Simulation summary

Task: estimate the DFT (PBE) result for Al2As3Ga (#156).
Answer: density 4.082 g/cc, average nearest-neighbor distance 2.483 Å, lattice constant a 4.059 Å, lattice parameter c 9.934 Å and As-site bond length averaged over the 4 nearest neighbours 2.485 Å